Simulation summary

gaseous Co(MeCp)2, name: bis(methylcyclopentadienyl)cobalt
functional: G0W0@ωB97X-D3(BJ)//ωB97X-D3(BJ)
remark: not checked against measurements
EB of occupied level 13 (numbered from the HOMO, degenerate levels grouped): 9.2 eV
EB of occupied level 14 (numbered from the HOMO, degenerate levels grouped): 10.1 eV
EB of occupied level 15 (numbered from the HOMO, degenerate levels grouped): 12.1 eV
EB of occupied level 16 (numbered from the HOMO, degenerate levels grouped): 12.3 eV
EB of occupied level 17 (numbered from the HOMO, degenerate levels grouped): 12.6 eV
EB of occupied level 18 (numbered from the HOMO, degenerate levels grouped): 13.2 eV

[FeCl2(OH)(H2O)2]− in water, trigonal bipyramidal, quintet
functional: B3LYP-D4/C-PCM with no outer waters
bond length d(Fe-Cl): 2.401 angstrom
Fe–O(hydroxide) bond distance: 1.929 angstrom
shortest Fe–Ow bond distance: 2.274 angstrom
largest Fe–Ow bond distance: 2.287 angstrom